Computed values

Ni2Si2Tm [#139] | r2SCAN | bulk modulus: 153 GPa
La15Ni8O32Sr [#1] | r²SCAN+U | energy of formation: -3.00 eV per atom
As2BCo2Fe2 [#87] | r2SCAN | density: 7.80 g/cm³ | energy above competing phases: 205 meV/atom | cohesive energy: 4.44 eV/atom | states at Fermi level: 0.61 per eV per atom
Ge2KLaS6Se2Sr2 [#2], without spin polarization | r²SCAN+rVV10 | density: 3.82 g/cm³ | cohesive energy: 4.47 eV/atom
SrZn12 [#226], compare: mixture | LDA | volume in LDA: 15.30 Å³ per atom | formation energy in LDA: -0.205 eV per atom
copper zinc silicon sulfide [#63] | r2SCAN | net moment: 0.00 μB per atom
KNaLaTaO5 [P4/nmm], interstitial He | r2SCAN (remark: in a cell of 18 atoms) | binding energy of one added He atom: -0.62 eV | volume that one added He atom takes up: 3.4 Å³
Ba3Pd2 [#58], (110) surface | r2SCAN | surface energy: 0.33 J/m²
rubidium niobate [#99], (210) surface | r2SCAN | surface energy: 0.79 J/m²
NiScSi2Ti [#12] | r2SCAN | energy of formation: -0.84 eV per atom
O2RuTi4 [#139], (001) surface, slab: large | RPBE | adsorption energy of H by RPBE: 0.31 eV
MgSnN2 [Fd-3m] | r²SCAN+rVV10 | bulk modulus: 182 GPa
ordered HgSe0.25S0.75 [#31] | r²SCANh | calculated least direct gap: 0.24 eV | density: 7.61 g/cm³ | energy above competing phases: 24 meV/atom
Mg6Ni16P7 [#225] | r2SCAN | shear modulus: 80 GPa | Young's modulus: 208 GPa
Be2S3Zn [#9] | HSE06 | calculated band gap: 4.52 eV
Cu7O18Si6 [#146] | r2SCAN | shear modulus: 34 GPa | Young's modulus: 89 GPa
Sc2Te4Zr [#11] | PBEsol | shear modulus: 32 GPa | Young's modulus: 79 GPa
Be2C7Si2Zr4 [#164] | r2SCAN | volume: 11.3 Å³ per atom
Si4SrY3 [#59] | PBEsol | bulk modulus: 72 GPa
apatite calcium fluoride phosphate | r2SCAN | energy of formation: -3.26 eV per atom [lab value: formation enthalpy -13744 kJ/mol for Ca10(PO4)6F2 (fluoroapatite, single crystal, 298 K)]
Al4O7Pb [#15] | r2SCAN | shear modulus: 45 GPa | Young's modulus: 119 GPa
GdLa [#194] | r2SCAN | shear modulus: 20 GPa | Young's modulus: 48 GPa
CaCdNi2O12Sm4 [#2] | r2SCAN | density: 7.26 g/cm³ | energy above competing phases: 31 meV/atom
G-phase Hf6Pd16Si7 | r2SCAN | shear modulus: 77 GPa | Young's modulus: 205 GPa